Computed values

compound & system & functional & remark & result \\
\hline
the gas-phase ligand exchange MoF5 + Al(CH3)2Cl → MoClF4 + Al(CH3)2F & - & ωB97X-D3(BJ) & - & reaction entropy at 298 K and 1 bar -4.3 J/(mol K); zero-point contribution to the reaction enthalpy 1.0 kJ/mol \\
clean Mo(110) surface & surface Mo atom (bonded to 10 Mo, and to N of the adsorbate; 0.1 Å above the adsorbate-free surface's top heavy atom; one of 2 alike) beside the adsorbed product of the step SiMe3(NMe2) → SiMe3* + NMe2*, coverage 0.89 per nm² & r²SCAN ΔSCF on r²SCAN+rVV10 geometries & its lab check passed, but had no case like this; the product may have lower forms & core-level Mo 3d5/2 binding energy (from the Fermi level, calibrated to one measured line) 227.76 eV; core-level Mo 3d5/2 binding-energy shift (relative to the substrate's own line) -0.14 eV; initial-state part of the Mo 3d5/2 shift (relative to the substrate's own line) -0.03 eV; final-state (screening) part of the Mo 3d5/2 shift (relative to the substrate's own line) -0.11 eV \\